First-principles data

Crystal  Space group  Case  Functional  Remark  Electron work function [eV]  observed
cobalt disilicide(153)  -  unreconstructed fluorite lattice, miscut from (111), terraces capped by a whole Si-Co-Si triple layer, second most favourable edge in PBEsol with chemical potentials halfway between their limits, 5-coordinate Si as the most undercoordinated atom, bulk stoichiometry preserved  r²SCAN+rVV10 on rescaled PBEsol geometries  not checked against measurements  5.06  -
Ti5Si3  P63/mcm  (10-10) surface, outer planes as cut: Ti2/Si2/Si2/Ti2 at depths of 0.0/0.4/1.8/2.1 Å  RPBE//rev-vdW-DF2  not checked against measurements  3.68  Ti5Si3 (P63/mcm): work function 3.71 eV